Computed values

compound, space group, system, functional, remark, result
diamond-cubic Ge, Fd-3m, C on Ge's site next to interstitial O, HSE06, -, binding energy of the complex for EF at the VBM (positive = bound) 0.51 eV; binding energy of the complex for EF at midgap (positive = bound) 0.51 eV; binding energy of the complex for EF at the CBM (positive = bound) 0.51 eV; binding energy of the complex for neutral defects (positive = bound) 0.51 eV
carbon, Fd-3m, V(C)-B(C) pair, HSE06, B_C–v_C(-3) may not be converged, binding energy of the complex for EF at the CBM (positive = bound) -1.00 eV
cubic yttria, Ia-3, V(O)-Ca(Y) pair, HSE06, -, binding energy of the complex for EF at midgap (positive = bound) 0.94 eV; binding energy of the complex for EF at the CBM (positive = bound) -0.19 eV; binding energy of the complex for neutral defects (positive = bound) 4.10 eV
monoclinic zirconium dioxide, P21/c, Nb(Zr)-N(O) pair, r2SCAN, N_O–Nb_Zr(+5) may not be converged, binding energy of the complex for N(O)⁴⁺ + Nb(Zr)⁺ ⇌ (N(O)–Nb(Zr))⁵⁺ (positive = bound) -0.53 eV